formula; symmetry; system; method; result; lab value
Ga2AlNAs2; P3m1, No. 156; -; HSE; "density of states within about 0.2 eV of the Fermi level 0.055 states/eV per atom; shear modulus (Hill average) 35.84 GPa; Young's modulus (Hill average) 94.67 GPa; elastic constant C11 123.9 GPa; elastic constant C12 75.69 GPa; elastic constant C13 49.48 GPa"; -
L12 MnNi3; Pm-3m, No. 221; uniaxial strain ∥ [001]: +2%; HSE; "density of states within about 0.2 eV of the Fermi level 0.318 states/eV per atom; spin polarisation near the Fermi level -23.76 %; largest spin moment on one atom 3.952 μB; energy relative to the unstrained cell 1.184 meV/atom; uniaxial stress, positive in tension 2.063 GPa"; unstrained MnNi3 (Cu3Au type, ordered, Pm-3m): ordered moment 3.18 μB (for Mn, 298 K, neutron diffraction)
NiFe5; P2/m, No. 10; -; HISS; "density of states within about 0.2 eV of the Fermi level 0.241 states/eV per atom; spin polarisation near the Fermi level -18.27 %; largest spin moment on one atom 3.260 μB"; -
K3RbIn2Sb2; Pm; on the lattice of K3RbAg2Sb2; HISS; density of states within about 0.2 eV of the Fermi level 0.414 states/eV per atom; -
WRuCoPd; Pmmm; -; r²SCAN; "density of states within about 0.2 eV of the Fermi level 0.558 states/eV per atom; mean Fermi velocity 4.302 10⁵ m/s; spin polarisation near the Fermi level 11.03 %; largest spin moment on one atom 1.526 μB"; -
Zn2GaAl; C2/m, No. 12; at 4 GPa; AM05; "density of states within about 0.2 eV of the Fermi level 0.297 states/eV per atom; mean Fermi velocity 13.65 10⁵ m/s"; -
TaPt3; Pm-3m, No. 221; -; WC; "density of states within about 0.2 eV of the Fermi level 1.285 states/eV per atom; mean Fermi velocity 2.523 10⁵ m/s"; -
Sr2Ni3; P-3m1; -; WC; density of states within about 0.2 eV of the Fermi level 0.878 states/eV per atom; -
Hf2S; P6_3/mmc, No. 194; biaxially strained by +1.5% in the (0001) plane; HSE; "density of states within about 0.2 eV of the Fermi level 0.292 states/eV per atom; energy relative to the unstrained cell 6.861 meV/atom; mean in-plane stress, positive in tension 3.739 GPa"; -
Sc4SnC2Sb; P-6m2, No. 187; -; BEEF-vdW; density of states within about 0.2 eV of the Fermi level 0.380 states/eV per atom; -
Fe5Ru; Cmmm, No. 65; -; v2-sregTM; "density of states within about 0.2 eV of the Fermi level 0.903 states/eV per atom; spin polarisation near the Fermi level 38.99 %; largest spin moment on one atom 2.536 μB"; -
ScZr2AgCu2Al3; Amm2, No. 38; -; GGA-PBEsol; "density of states within about 0.2 eV of the Fermi level 0.529 states/eV per atom; shear modulus (Hill average) 61.84 GPa; Young's modulus (Hill average) 158.2 GPa; Poisson's ratio (Hill average) 0.280; longitudinal speed of sound in a polycrystal 5.844 km/s; transverse speed of sound in a polycrystal 3.233 km/s"; -
YPtZnAl2; I4mm; -; r2SCAN+SOC; density of states within about 0.2 eV of the Fermi level 0.453 states/eV per atom; -
SrCaGa; P4/nmm, No. 129; -; r2SCAN+D3(BJ); density of states within about 0.2 eV of the Fermi level 0.998 states/eV per atom; -
PrAuPb; P6_3mc, No. 186; -; optPBE-vdW; "density of states within about 0.2 eV of the Fermi level 1.937 states/eV per atom; spin polarisation near the Fermi level 87.68 %; largest spin moment on one atom 2.083 μB"; -
TaCo2P2; P-3m1, No. 164; -; r2SCAN+rVV10; density of states within about 0.2 eV of the Fermi level 0.501 states/eV per atom; -
NiAu3; P4/mmm, No. 123; -4.5% equibiaxial strain in (001), other strain components zero; mBEEF; "density of states within about 0.2 eV of the Fermi level 0.511 states/eV per atom; mean Fermi velocity 5.828 10⁵ m/s"; -
V3PtN; Pm-3m, No. 221; -; BEEF-vdW; "density of states within about 0.2 eV of the Fermi level 0.980 states/eV per atom; shear modulus (Hill average) 120.4 GPa; Young's modulus (Hill average) 309.9 GPa; elastic constant C11 423.1 GPa; elastic constant C12 151.8 GPa; elastic constant C44 111.2 GPa"; -
HfPdCuSi2; I-4m2, No. 119; -; LDA; density of states within about 0.2 eV of the Fermi level 0.263 states/eV per atom; -
Ag2HgPbS2Te2; Fmm2; -; r²SCAN; density of states within about 0.2 eV of the Fermi level 0.312 states/eV per atom; -
TaMoAs2; Imm2, No. 44; +2% equibiaxial strain in (100), other strain components zero; rSCAN; "density of states within about 0.2 eV of the Fermi level 0.361 states/eV per atom; mean Fermi velocity 4.597 10⁵ m/s; energy relative to the unstrained cell 16.78 meV/atom; mean in-plane stress, positive in tension 7.810 GPa"; -
Sn3TiS2Se3; P3m1, No. 156; -; LDA; density of states within about 0.2 eV of the Fermi level 0.435 states/eV per atom; -
NdInOSe2; P4/nmm; at 3 GPa; r²SCAN; "density of states within about 0.2 eV of the Fermi level 0.905 states/eV per atom; spin polarisation near the Fermi level 95.33 %; largest spin moment on one atom 2.708 μB"; -
TiAl3-type Pd3In; I4/mmm, No. 139; -; LDA; "density of states within about 0.2 eV of the Fermi level 0.425 states/eV per atom; mean Fermi velocity 6.168 10⁵ m/s"; -
Cu3Cd; Pm-3m, No. 221; constrained to the Au3Cd lattice; r2SCAN+rVV10+SOC; density of states within about 0.2 eV of the Fermi level 0.334 states/eV per atom; -
TaIr; I41/amd; -; r2SCAN+rVV10; "density of states within about 0.2 eV of the Fermi level 0.502 states/eV per atom; mean Fermi velocity 5.009 10⁵ m/s"; -
Y2CoRu3P4; C222; -1% biaxial strain in the (001) plane; r2SCAN+SOC; density of states within about 0.2 eV of the Fermi level 0.455 states/eV per atom; -
NiPtAl2; P4/mmm, No. 123; constrained to the RuPtAl2 lattice; GGA-PBEsol; "density of states within about 0.2 eV of the Fermi level 0.404 states/eV per atom; mean Fermi velocity 7.007 10⁵ m/s; largest spin moment on one atom 0.000 μB"; -
TaNi6Sn; P4/mmm, No. 123; biaxially strained by -2% in the (110) plane; r²SCAN; "density of states within about 0.2 eV of the Fermi level 0.534 states/eV per atom; energy relative to the unstrained cell 12.15 meV/atom; mean in-plane stress, positive in tension -8.060 GPa"; -
NbV2C; Cmcm, No. 63; -; GGA-PBEsol; "density of states within about 0.2 eV of the Fermi level 0.516 states/eV per atom; shear modulus (Hill average) 153.1 GPa; Young's modulus (Hill average) 384.4 GPa; Poisson's ratio (Hill average) 0.255; longitudinal speed of sound in a polycrystal 7.931 km/s; transverse speed of sound in a polycrystal 4.547 km/s"; -
W2VSi2Ge; Cmmm; on the lattice of Ti2VSi2Ge; GGA-PBEsol; "density of states within about 0.2 eV of the Fermi level 0.662 states/eV per atom; Drude plasma energy (mean over directions) 6.671 eV; resistivity times mean free path, ρλ (mean over directions) 6.997 10⁻¹⁶ Ω m²"; -
Ti4PtLi; P4/mmm, No. 123; -; LDA; density of states within about 0.2 eV of the Fermi level 0.584 states/eV per atom; -